Computed values

| Formula | Symmetry | Theory | Remark | Result |
|---|---|---|---|---|
| AmMo(PO$_4$)$_2$ | No. 12 | r2SCAN+U shifted to the HSE06 gap | - | calculated onset energy in excess of the band gap E$_g$ 0.22 eV; lowest photon energy with direct absorption coefficient α$_{dir}$ ≥ 10 μm⁻¹ 6.15 eV; coefficient of direct absorption for 589 nm light 0.53 per μm; η$_{max}$ of an ideal 0.5 μm thick solar cell (direct transitions only) 14.0 % |
| CsAgPaTe$_3$ | No. 11 | r2SCAN+rVV10 shifted to the HSE06 gap | - | calculated onset energy in excess of the band gap E$_g$ 0.21 eV; lowest photon energy with direct absorption coefficient α$_{dir}$ ≥ 10 μm⁻¹ 2.94 eV; coefficient of direct absorption for 589 nm light 1.2 per μm; η$_{max}$ of an ideal 0.5 μm thick solar cell (direct transitions only) 23.6 % |
| Na$_3$Ag$_5$F$_8$ | No. 166 | r2SCAN shifted to the HSE06 gap | - | calculated onset energy in excess of the band gap E$_g$ 1.57 eV; lowest photon energy with direct absorption coefficient α$_{dir}$ ≥ 10 μm⁻¹ 5.36 eV; coefficient of direct absorption for 589 nm light 0.018 per μm; η$_{max}$ of an ideal 0.5 μm thick solar cell (direct transitions only) 2.0 % |
| MgMo$_2$O$_2$(PO$_4$)$_2$ | No. 2 | r2SCAN+U shifted to the HSE06 gap | - | calculated onset energy in excess of the band gap E$_g$ 0.41 eV; lowest photon energy with direct absorption coefficient α$_{dir}$ ≥ 10 μm⁻¹ 1.94 eV; η$_{max}$ of an ideal 0.5 μm thick solar cell (direct transitions only) 17.1 % |
| Hg$_2$CdSeS$_2$ | No. 36 | r2SCAN+rVV10 shifted to the HSE06 gap | - | calculated onset energy in excess of the band gap E$_g$ 0.04 eV; lowest photon energy with direct absorption coefficient α$_{dir}$ ≥ 10 μm⁻¹ 2.30 eV; coefficient of direct absorption for 589 nm light 9.0 per μm; η$_{max}$ of an ideal 0.5 μm thick solar cell (direct transitions only) 26.0 % |
| In10SnS14 | Pm | r2SCAN shifted to the HSE06 gap | - | calculated onset energy in excess of the band gap E$_g$ 0.21 eV; lowest photon energy with direct absorption coefficient α$_{dir}$ ≥ 10 μm⁻¹ 2.80 eV; coefficient of direct absorption for 589 nm light 2.6 per μm; η$_{max}$ of an ideal 0.5 μm thick solar cell (direct transitions only) 20.3 % |
| TmCuW$_2$O$_8$ | No. 13 | r2SCAN shifted to the HSE06 gap | 4f levels left out | calculated onset energy in excess of the band gap E$_g$ 0.23 eV; lowest photon energy with direct absorption coefficient α$_{dir}$ ≥ 10 μm⁻¹ 2.45 eV; coefficient of direct absorption for 589 nm light 0.00 per μm; η$_{max}$ of an ideal 0.5 μm thick solar cell (direct transitions only) 15.0 % |
| MgGaRhO$_4$ | No. 74 | r2SCAN shifted to the HSE06 gap | - | calculated onset energy in excess of the band gap E$_g$ 0.87 eV; lowest photon energy with direct absorption coefficient α$_{dir}$ ≥ 10 μm⁻¹ 3.73 eV; coefficient of direct absorption for 589 nm light 0.00 per μm; η$_{max}$ of an ideal 0.5 μm thick solar cell (direct transitions only) 1.4 % |
| SrTaO2N | Pmc21 | r2SCAN shifted to the HSE06 gap | - | calculated onset energy in excess of the band gap E$_g$ 0.42 eV; lowest photon energy with direct absorption coefficient α$_{dir}$ ≥ 10 μm⁻¹ 3.81 eV; coefficient of direct absorption for 589 nm light 0.00 per μm; η$_{max}$ of an ideal 0.5 μm thick solar cell (direct transitions only) 9.0 % |
| GaAlSb$_2$ | No. 160 | r2SCAN+rVV10 shifted to the HSE06 gap | - | calculated onset energy in excess of the band gap E$_g$ 0.08 eV; lowest photon energy with direct absorption coefficient α$_{dir}$ ≥ 10 μm⁻¹ 2.35 eV; coefficient of direct absorption for 589 nm light 4.8 per μm; η$_{max}$ of an ideal 0.5 μm thick solar cell (direct transitions only) 28.3 % |
| AlTe | R-3m | r2SCAN+rVV10 shifted to the HSE06 gap | - | calculated onset energy in excess of the band gap E$_g$ 1.05 eV; lowest photon energy with direct absorption coefficient α$_{dir}$ ≥ 10 μm⁻¹ 3.15 eV; coefficient of direct absorption for 589 nm light 0.00 per μm; η$_{max}$ of an ideal 0.5 μm thick solar cell (direct transitions only) 7.2 % |
| Sr$_3$GeAs$_4$ | No. 62 | r2SCAN+rVV10 shifted to the HSE06 gap | - | calculated onset energy in excess of the band gap E$_g$ 0.04 eV; lowest photon energy with direct absorption coefficient α$_{dir}$ ≥ 10 μm⁻¹ 1.49 eV; coefficient of direct absorption for 589 nm light 25 per μm; η$_{max}$ of an ideal 0.5 μm thick solar cell (direct transitions only) 31.8 % |
| HgIn4I2Cl2 | C2/m | r2SCAN+rVV10 shifted to the HSE06 gap | - | calculated onset energy in excess of the band gap E$_g$ 0.68 eV; lowest photon energy with direct absorption coefficient α$_{dir}$ ≥ 10 μm⁻¹ 1.64 eV; coefficient of direct absorption for 589 nm light 33 per μm; η$_{max}$ of an ideal 0.5 μm thick solar cell (direct transitions only) 1.9 % |
| Rb$_2$AmP$_4$O$_{12}$ | No. 82 | r2SCAN shifted to the HSE06 gap | - | calculated onset energy in excess of the band gap E$_g$ 1.49 eV; lowest photon energy with direct absorption coefficient α$_{dir}$ ≥ 10 μm⁻¹ 3.71 eV; coefficient of direct absorption for 589 nm light 0.024 per μm; η$_{max}$ of an ideal 0.5 μm thick solar cell (direct transitions only) 3.7 % |
| C$_{12}$H$_9$AuCl$_3$N$_3$ | No. 2 | r2SCAN+rVV10 shifted to the HSE06 gap | - | calculated onset energy in excess of the band gap E$_g$ 0.18 eV; lowest photon energy with direct absorption coefficient α$_{dir}$ ≥ 10 μm⁻¹ 3.54 eV; coefficient of direct absorption for 589 nm light 0.00 per μm; η$_{max}$ of an ideal 0.5 μm thick solar cell (direct transitions only) 5.9 % |
| C20H22Cl2N2O6PdS2 | P-1 | r2SCAN+rVV10 shifted to the HSE06 gap | - | calculated onset energy in excess of the band gap E$_g$ 0.37 eV; lowest photon energy with direct absorption coefficient α$_{dir}$ ≥ 10 μm⁻¹ 3.12 eV; coefficient of direct absorption for 589 nm light 0.00 per μm; η$_{max}$ of an ideal 0.5 μm thick solar cell (direct transitions only) 4.9 % |
| Zr$_2$RuPtBi$_2$ | No. 122 | r2SCAN shifted to the HSE06 gap | - | calculated onset energy in excess of the band gap E$_g$ 0.05 eV; lowest photon energy with direct absorption coefficient α$_{dir}$ ≥ 10 μm⁻¹ 1.91 eV; coefficient of direct absorption for 589 nm light 22 per μm; η$_{max}$ of an ideal 0.5 μm thick solar cell (direct transitions only) 31.3 % |
| NaZnF$_4$ | No. 14 | r2SCAN shifted to the HSE06 gap | - | calculated onset energy in excess of the band gap E$_g$ 0.04 eV; lowest photon energy with direct absorption coefficient α$_{dir}$ ≥ 10 μm⁻¹ 2.00 eV; coefficient of direct absorption for 589 nm light 27 per μm; η$_{max}$ of an ideal 0.5 μm thick solar cell (direct transitions only) 22.6 % |
| K$_2$NaP | No. 194 | r2SCAN+rVV10 shifted to the HSE06 gap | - | calculated onset energy in excess of the band gap E$_g$ 0.21 eV; lowest photon energy with direct absorption coefficient α$_{dir}$ ≥ 10 μm⁻¹ 2.20 eV; coefficient of direct absorption for 589 nm light 8.6 per μm; η$_{max}$ of an ideal 0.5 μm thick solar cell (direct transitions only) 25.5 % |
| Sc$_2$OCl$_2$ | No. 12 | r2SCAN+rVV10 shifted to the HSE06 gap | - | calculated onset energy in excess of the band gap E$_g$ 0.04 eV; lowest photon energy with direct absorption coefficient α$_{dir}$ ≥ 10 μm⁻¹ 1.19 eV; coefficient of direct absorption for 589 nm light 26 per μm; η$_{max}$ of an ideal 0.5 μm thick solar cell (direct transitions only) 17.8 % |
| LaAcInN3 | P21/m | r2SCAN shifted to the HSE06 gap | - | calculated onset energy in excess of the band gap E$_g$ 0.20 eV; lowest photon energy with direct absorption coefficient α$_{dir}$ ≥ 10 μm⁻¹ 2.88 eV; coefficient of direct absorption for 589 nm light 2.9 per μm; η$_{max}$ of an ideal 0.5 μm thick solar cell (direct transitions only) 21.3 % |
| Cs$_2$SbH | No. 62 | r2SCAN+rVV10 shifted to the HSE06 gap | - | calculated onset energy in excess of the band gap E$_g$ 0.37 eV; lowest photon energy with direct absorption coefficient α$_{dir}$ ≥ 10 μm⁻¹ 2.53 eV; coefficient of direct absorption for 589 nm light 0.98 per μm; η$_{max}$ of an ideal 0.5 μm thick solar cell (direct transitions only) 16.8 % |
| HfSnTe₄ | Cmc2₁ | r2SCAN+rVV10 shifted to the HSE06 gap | - | calculated onset energy in excess of the band gap E$_g$ 0.45 eV; lowest photon energy with direct absorption coefficient α$_{dir}$ ≥ 10 μm⁻¹ 1.51 eV; coefficient of direct absorption for 589 nm light 19 per μm; η$_{max}$ of an ideal 0.5 μm thick solar cell (direct transitions only) 14.4 % |
| indium sulphide | No. 44 | r2SCAN+rVV10 shifted to the HSE06 gap | - | calculated onset energy in excess of the band gap E$_g$ 0.29 eV; lowest photon energy with direct absorption coefficient α$_{dir}$ ≥ 10 μm⁻¹ 3.61 eV; coefficient of direct absorption for 589 nm light 0.97 per μm; η$_{max}$ of an ideal 0.5 μm thick solar cell (direct transitions only) 17.6 % |
| Fe$_5$Ti$_3$O$_{12}$ | No. 1 | r2SCAN+U shifted to the HSE06 gap | - | calculated onset energy in excess of the band gap E$_g$ 0.15 eV; lowest photon energy with direct absorption coefficient α$_{dir}$ ≥ 10 μm⁻¹ 2.97 eV; coefficient of direct absorption for 589 nm light 0.99 per μm; η$_{max}$ of an ideal 0.5 μm thick solar cell (direct transitions only) 22.5 % |
| La$_2$CuInS$_5$ | No. 62 | r2SCAN shifted to the HSE06 gap | - | calculated onset energy in excess of the band gap E$_g$ 0.23 eV; lowest photon energy with direct absorption coefficient α$_{dir}$ ≥ 10 μm⁻¹ 2.82 eV; coefficient of direct absorption for 589 nm light 2.2 per μm; η$_{max}$ of an ideal 0.5 μm thick solar cell (direct transitions only) 18.6 % |
| Cs4SBrF | P21/m | r2SCAN+rVV10 shifted to the HSE06 gap | - | calculated onset energy in excess of the band gap E$_g$ 0.18 eV; lowest photon energy with direct absorption coefficient α$_{dir}$ ≥ 10 μm⁻¹ 3.76 eV; coefficient of direct absorption for 589 nm light 0.00 per μm; η$_{max}$ of an ideal 0.5 μm thick solar cell (direct transitions only) 5.4 % |
| Cs2Cd2Se2S | C2/m | r2SCAN+rVV10 shifted to the HSE06 gap | - | calculated onset energy in excess of the band gap E$_g$ 0.12 eV; lowest photon energy with direct absorption coefficient α$_{dir}$ ≥ 10 μm⁻¹ 3.22 eV; coefficient of direct absorption for 589 nm light 0.00 per μm; η$_{max}$ of an ideal 0.5 μm thick solar cell (direct transitions only) 12.3 % |
| CsTc$_3$Se$_4$Br$_2$ | No. 14 | r2SCAN+rVV10 shifted to the HSE06 gap | - | calculated onset energy in excess of the band gap E$_g$ 0.18 eV; lowest photon energy with direct absorption coefficient α$_{dir}$ ≥ 10 μm⁻¹ 1.98 eV; coefficient of direct absorption for 589 nm light 4.4 per μm; η$_{max}$ of an ideal 0.5 μm thick solar cell (direct transitions only) 23.8 % |
| NaTlIn$_2$Br$_4$ | No. 10 | r2SCAN+rVV10 shifted to the HSE06 gap | - | calculated onset energy in excess of the band gap E$_g$ 0.14 eV; lowest photon energy with direct absorption coefficient α$_{dir}$ ≥ 10 μm⁻¹ 3.15 eV; coefficient of direct absorption for 589 nm light 1.7 per μm; η$_{max}$ of an ideal 0.5 μm thick solar cell (direct transitions only) 20.1 % |
| Sr8Bi4OF2 | I4/mmm | r2SCAN shifted to the HSE06 gap + SOC | - | calculated onset energy in excess of the band gap E$_g$ 0.19 eV; lowest photon energy with direct absorption coefficient α$_{dir}$ ≥ 10 μm⁻¹ 2.01 eV; coefficient of direct absorption for 589 nm light 12 per μm; η$_{max}$ of an ideal 0.5 μm thick solar cell (direct transitions only) 25.5 % |
| Cs$_2$NdTmSe$_4$ | No. 10 | r2SCAN+rVV10 shifted to the HSE06 gap | 4f levels left out | calculated onset energy in excess of the band gap E$_g$ 0.55 eV; lowest photon energy with direct absorption coefficient α$_{dir}$ ≥ 10 μm⁻¹ 3.29 eV; coefficient of direct absorption for 589 nm light 0.00 per μm; η$_{max}$ of an ideal 0.5 μm thick solar cell (direct transitions only) 3.9 % |